DFT results

According to MS1, beta-CoGa has an electronic density of states near the Fermi level (within about 0.4 eV) of 0.586 states/eV per atom.
At the SevenNet-0 (machine-learned potential) level, a neutral native Co interstitial (Co_i) in CaRuCoSi2 (I-4m2) (25-site supercell, all Δμ = 0 relative to the elemental phases) shows a formation energy of 1.71 eV.
According to HSE06, Sc5Co2(001) (C2/c) (film thickness 12.6 Å) (remark: doubtful: it includes the strain energy of another functional's geometry) has a γ_surf of 1.38 J/m^2.
According to SCAN+rVV10, ordered Hf0.5Ti0.5Se1.75Te0.25 (Pm) (remark: doubtful: it includes the strain energy of another functional's geometry) has a heat of formation of -1.28 eV/atom.
At the HISS level, LaY2IrO7 (Cmcm) shows a total magnetic moment per atom of 0.18 Bohr magnetons per atom.
At the PET-OMat-S (machine-learned potential) level, Al5GaSi6P6 (Cm) shows a polycrystalline shear modulus in the Voigt-Reuss-Hill approximation of 50.88 GPa, a Young's modulus (Voigt–Reuss–Hill average) of 126.6 GPa, a highest phonon frequency at q = 0 for the cell used in the calculation of 485.2 cm⁻¹, a formation energy referenced to the R3m phases of AlSiP and GaSiP of -3.161 meV/atom, a VRH Poisson's ratio of 0.244 and an estimated Vickers hardness (empirical correlation) of 7.683 GPa.
According to HSE06, ordered PbS0.75Se0.25 (Fmm2) has a calculated maximum gap around the Fermi energy of 0.781 eV and a calculated gap between the highest occupied and lowest unoccupied levels of 0.781 eV.
According to HISS, Ta2Rh2In(001) (I4/mmm) (film thickness 8.4 Å) has a workfunction of 4.83 eV.
According to r²SCAN, the (110) surface of Pb3SnS2Se2 (P4/mmm) (14.9 Å film) has an EA of 3.58 eV.
At the LDA level, a neutral S antisite on the Se site (S_Se) (site 2 of 2) in ordered CdS0.4Se0.6 (C2) (40-site supercell, all Δμ = 0 relative to the elemental phases) (remark: doubtful: it includes the strain energy of another functional's geometry) shows a formation energy of -0.12 eV.
At the r2SCAN+D3(BJ)-ATM level, a neutral O vacancy (next to 1 Ir) in K2IrO4 (C2/m) (28-atom cell) (remark: doubtful: differences from other cells or methods may come from unequal k-meshes, smearings or other settings) shows a largest local spin magnetic moment μ_spin of 0.660 μB.
At the r²SCAN level, ordered CuCd1.5Hg0.5GaSe4 (C2) shows a formation energy referenced to the I-42m phases of CuHg2GaSe4 and CuCd2GaSe4 of 0.384 meV/atom and a hole effective mass mh* harmonically averaged over directions of 0.229 m_e.
At the r²SCAN level, a neutral S monovacancy (V_S) (site 2 of 3) in Ba2HgS3 (Pnma) (48-site supercell, all Δμ = 0 relative to the elemental phases) shows a formation energy of 2.08 eV.
At the rVV10 level, Hf2NbSe2Te4 (P3m1) shows an electronic density of states near the Fermi level (within about 0.4 eV) of 0.389 states/eV per atom.
At the HSE06 level, Sb incorporated on the As sublattice (Sb_As) (site 3 of 4) in ordered In0.75Ga0.25P0.5As0.5 (R3m) (substituted fraction x = 1/12) shows a substitution energy of 0.72 eV.
According to MGGAC, MnPdNiGa (I-4m2) has an electronic density of states near the Fermi level (within about 0.2 eV) of 0.371 states/eV per atom, a mean carrier speed at the Fermi energy of 6.952 10⁵ m/s, an electron spin polarization in an energy window around EF of -1.21 % and a largest local spin magnetic moment μ_spin of 3.962 μB.
According to PBEsol, ordered CdS0.6Te0.4(11-20) (R3m) (film thickness 4.3 Å) has an EA of 3.64 eV.
At the PBEsol level, a (100) film of RuRh3 (approx. thickness 8 Å, Co instead of the outermost Ru) shows a workfunction of 5.08 eV.
At the PET-OMat-S (machine-learned potential) level, a neutral Pb-on-In antisite in a sheet of In2PbF4 (28-atom cell, from the pure elements) shows a formation energy of 1.09 eV.
At the r²SCAN level, Si incorporated on the Ag sublattice (Si_Ag) in L12 Pt3Ag (Pm-3m) (substituted fraction x = 1/8) shows a lattice parameter a of 3.956 Å, an avg. dopant–NN distance (12 neighbors) of 2.740 Å and a change in average atomic volume of -0.862 %.
At the r²SCAN level, CsSmS2 (R-3m) (remark: doubtful: the average over energy may be far from the value at the Fermi level itself, and can even change the other way) shows an electronic density of states near the Fermi level (within about 0.2 eV) of 0.649 states/eV per atom.
According to PET-OMat-S (machine-learned potential), Sb4As2TeS3 (Cm) (remark: doubtful: it includes the strain energy of another functional's geometry) has a formation energy referenced to the C2/m phases of Sb2AsS2 and Sb2AsTe2 of 3.093 meV/atom.
At the HSEsol level, LaCu2Zn4(101) (I4/mmm) (film thickness 8.0 Å) (remark: doubtful: it includes the strain energy of another functional's geometry) shows a γ_surf of 1.49 J/m^2.
According to PBEsol, Ga3N2P (Imm2) has a heat of formation of -0.37 eV/atom.
At the HSE06+D3(BJ) level, a sheet of Zr3TaSe8 (R-3m) (2-layer-thick film) shows an electronic density of states near the Fermi level (within about 0.2 eV) of 0.320 states/eV per atom.
According to EAM (force field), CoPd8 (I4/mmm) has a c44 of 80.30 GPa, a highest phonon frequency at q = 0 for the cell used in the calculation of 202.2 cm⁻¹, a VRH Poisson's ratio of 0.373, a longitudinal wave velocity of the polycrystalline aggregate of 4.856 km s⁻¹, a S-wave velocity of the polycrystalline material of 2.186 km s⁻¹ and a θD from elastic constants of 301.9 K.
At the GW (G₀W₀@PBEsol) level, a neutral Hg monovacancy (V_Hg) in Ba2HgPSb (P-1) (30-atom host supercell) shows a calculated maximum gap around the Fermi energy of 0.906 eV and a calculated gap between the highest occupied and lowest unoccupied levels of 0.906 eV.
According to r²SCAN, Sb incorporated on the P sublattice (Sb_P) (4-fold site) in Eu3Cu2Zn2P4 (P-3m1) (substituted fraction x = 1/12) has an electronic density of states near the Fermi level (within about 0.4 eV) of 1.444 states/eV per atom, an electron spin polarization in an energy window around EF of 97.88 %, a total spin magnetic moment of the cell of 63 μB and a largest local spin magnetic moment μ_spin of 6.861 μB.
According to BLYP, Zr2TiNi9 (P4/mmm) (remark: doubtful: the average over energy may be far from the value at the Fermi level itself, and can even change the other way) has an electronic density of states near the Fermi level (within about 0.4 eV) of 0.967 states/eV per atom.
At the LDA level, Ta2Co3Cu3(010) (Cm) (film thickness 5.4 Å) (remark: doubtful: it includes the strain energy of another functional's geometry) shows a γ_surf of 3.24 J/m^2.
At the r²SCAN level, Sr3In4Ge2(010) (C2/m) (film thickness 6.9 Å) shows an avg. NN distance rNN of 2.903 Å, a z_max − z_min of the slab's atomic positions of 4.925 Å and a separation of the closest pair of atoms of 2.713 Å.
According to PET-MAD-S 1.6 (machine-learned potential), Sr2Pt2InSn3 (Cm) has a polycrystalline shear modulus in the Voigt-Reuss-Hill approximation of 25.00 GPa, a Young's modulus (Voigt–Reuss–Hill average) of 65.24 GPa, a VRH Poisson's ratio of 0.305, a longitudinal wave velocity of the polycrystalline aggregate of 3.224 km s⁻¹, a S-wave velocity of the polycrystalline material of 1.708 km s⁻¹ and a θD from elastic constants of 194.1 K.